Computed values

Ca$_6$InO$_8$ (calcium indium oxide) (Fm-3m, No. 225) by r²SCAN → reflection dip wavelength λ$_{dip}$ 440 nm, reflectance R(λ$_{dip}$) 1 %
intermetallic Ta$_2$W (I4/mmm, No. 139) by r²SCAN → average Bader volume of Ta 16.2 Å3, average Bader volume of W 19.2 Å3
ordered Zr$_{0.25}$Ti$_{0.75}$Pd$_3$ (P4/mmm, No. 123) by r²SCAN → mean ε2 over 800–2500 nm (interband only, no Drude term) 25
BaAg$_2$S$_2$ (barium silver sulfide) (I4/mmm, No. 139) by r2SCAN shifted to the HSE06 gap → theoretical absorption threshold measured from the band-gap energy 0.15 eV, threshold energy for direct absorption of 10 per micrometer 2.82 eV, direct absorption coefficient at 589 nm 1.7 per μm, ideal PCE at 0.5 μm absorber thickness (direct transitions only) 19.4 %
CaAgF4 (I41/a) by r²SCAN → 11 component of the elastic stiffness tensor in Voigt notation 147 GPa, 12 component of the elastic stiffness tensor in Voigt notation 103 GPa, 13 component of the elastic stiffness tensor in Voigt notation 42.2 GPa, 33 component of the elastic stiffness tensor in Voigt notation 55.4 GPa, 44 component of the elastic stiffness tensor in Voigt notation 18.9 GPa, 66 component of the elastic stiffness tensor in Voigt notation 47.1 GPa
intermetallic Sr$_2$Pd$_3$Al$_5$ (Ibam, No. 72) by r²SCAN → ρλ product along the least favorable axis 28.8 ×10⁻¹⁶ Ω m²
Ac$_2$SnO$_2$ (actinium tin oxide) (I4/mmm, No. 139) by r2SCAN+rVV10 → V/N 25.9 Å3/atom
NaBaHgAs (sodium barium mercury arsenide) (F-43m, No. 216) by r2SCAN+rVV10 → ΔE$_{hull}$ 67 meV per atom, cohesive energy of the solid 2.56 eV/atom, density ρ 6.33 g cm⁻³, SOC-corrected formation energy -0.770 eV/atom